formula; system; functional; remark; classical electron-capture energy barrier from the crossing of the configuration-coordinate curves, initial charge +1 [eV]
monoclinic hafnium oxide; point defect N_O, on the O site with 3 Hf neighbours at a mean 2.08 Å, net spin 0 μB at charge +1 and 1 μB at charge 0; DFT (r2SCAN); "one charge is never the lowest (negative U); a lower electronic state was found; one vibration describes it poorly; from an extrapolated curve; such barriers missed their lab check, and real ones can be far lower"; 0.01